the reaction Mo(C6H6)2* → Mo(cyclo[CCHCHCHCHCH])(C6H6)* + H* on Mo(110) by harmonic transition-state theory on r2SCAN+rVV10//rev-vdW-DF2 (remark: the same calculation in rev-vdW-DF2 missed its lab check on barriers) -> log10 of the forward rate constant in s⁻¹ (200 °C) 7.1, log10 of the forward rate constant in s⁻¹ (300 °C) 8.2, log10 of the forward rate constant in s⁻¹ (400 °C) 9.0, log10 of the backward rate constant in s⁻¹ (300 °C, per site at unit coverages) -26.5, log10 of the reaction probability per collision from the gas (300 °C) 0.0
bare TiN(100) slab, reaction BuCN → C5H8N* + H* (by C-H scission, with the H going to the surface's N; BuCN = pentanenitrile), 1.16 nm² cell by optB88-vdW//r2SCAN+rVV10 (remark: not checked against measurements) -> reaction energy (from the separated reactants to the adsorbed products) -0.34 eV